In substituting for Ge or Si at the SiO2/Si0.75Ge0.25(001) interface, incorporated dose: 0.83x10^14 at/cm2 by DFT (r2SCAN) (remark: an idealized interface; this method failed its lab check) -> segregation energy (from the interior of Si0.75Ge0.25) -0.14 eV
crystalline Ta3AlC4 on amorphous Al2O3 with 7 O/nm² between them by r2SCAN with HSE06 band edges (remark: a learned potential made the glass; doubtful) -> hole barrier 4.227 eV
I4/mcm TiSb2(101) on Fm-3m TbN(100) by r2SCAN+rVV10 (remark: this method failed a lab check: work of separation) -> work of separation 1.29 J/m²
MgSe(100) on CaZnF4(001) by r2SCAN+rVV10 -> work of separation 1.19 J/m², shortest distance across 1.97 Å, interface dipole -0.45 eV
ZnSnP2(100)/Si3Ge(110) [diamond structure (100)], fit 2 by r2SCAN+rVV10 with dielectric-dependent hybrid r2SCAN band edges (remark: not checked against measurements) -> valence offset (film less substrate) -0.74 eV, conduction offset (film less substrate) 0.24 eV
P42/nmc ZrO2(100) on Ia-3 Tm2O3(110) by r2SCAN+rVV10 -> work of separation 3.29 J/m², shortest distance across 2.08 Å, interface dipole 0.88 eV
Ti2O3(01-12) on WO3(001) by r2SCAN+rVV10 with HSE06 band edges (remark: this method failed a lab check: a barrier's change between two metals on one substrate) -> electron barrier -0.99 eV, hole barrier 2.65 eV
YN(100) on Ba2HfS4(001) by r2SCAN+rVV10 -> work of separation 0.54 J/m², shortest distance across 3.08 Å, interface dipole 0.21 eV